formula & space group & system & method & remark & result & observed \\
\hline
Ca₂MoAgO₆ & C2/m & - & r2SCAN meta-GGA & - & mean atomic volume 13 Å³ per atom & - \\
ScGa & Cmcm & (100) surface, 15.8 Å film & r2SCAN+SOC & - & electron work function 3.7 eV & - \\
alpha-WO₃ & P4/nmm & Bi replacing W, 12.5% Bi & DFT (PBEsol) & - & calculated widest gap in the density of states around E_F 1.292 eV; calculated energy gap between occupied and unoccupied states 0.000 eV & undoped WO3 (phase not stated): band gap 2.8 eV (indirect, approximate) \\
Ba₃Mg₂ & P4/mmm & (1 0 1) face, 16.8 Å film & HSE03 & - & density of electronic states g(E) within roughly 0.2 eV on either side of the Fermi level 1.077 states/eV per atom & - \\
Y₂Pd₅Si₂ & P4/mmm & neutral Si vacancy, 36-atom cell, from the pure elements & OFR2 & doubtful: it includes the strain energy of another functional's geometry & energy of formation 2.4 eV & - \\
Rb3PtH5 & P4/mbm & neutral H vacancy (6-fold site), 36-atom cell, from the pure elements & DFT (PBEsol) & - & energy of formation 0.9 eV & - \\
CsHg2InTe4 & I222 & neutral Cs vacancy, 32-atom cell, from the pure elements & DFT (PBEsol) & doubtful & energy of formation 3.7 eV & - \\
SrCaIr₂Si₂ & P4mm & neutral Ir vacancy, 24-atom cell, from the pure elements & optB86b-vdW & doubtful: it includes the strain energy of another functional's geometry & energy of formation 2.3 eV & - \\
CaNb₂Ru₃ & P4/mmm & Mn replacing Ru (14-fold site), 1 in 12 & HSE06 hybrid DFT & - & substitution energy E_sub 2.0 eV & - \\
InMn2GaO6 & R3 & neutral In-on-Mn antisite (site 1 of 2), 40-atom cell, from the pure elements & HSE06 hybrid DFT & doubtful: it includes the strain energy of another functional's geometry & energy of formation 1.7 eV & - \\
RuB & P6₃/mmc & (10-10) face, 4.9 Å film & r2SCAN meta-GGA & - & electron work function 5.2 eV & - \\
ZrRhAl5 & P4/mmm & Zn substituting for Al (12-fold site), 5% Zn & DFT (PBEsol) & - & density of electronic states g(E) within roughly 0.4 eV on either side of the Fermi level 0.289 states/eV per atom & - \\
Y3TaPt12 & P4/mmm & neutral Pt-on-Y antisite (site 2 of 2), 32-atom cell, from the pure elements & r2SCAN meta-GGA & - & energy of formation 4.8 eV & - \\
ScHf₄Zn₅ & P4/mmm & (1 0 1) face, 9.6 Å film & HSE06 hybrid DFT & - & electron work function 3.8 eV & - \\
SnGeSi₇C₃ & Cm & - & DFT (PBEsol) & - & enthalpy of formation 0.4 eV/atom & - \\
Y3NiSn5 & P-62m & (10-10) surface, 19.9 Å film & r2SCAN meta-GGA & - & electron work function 3.3 eV & - \\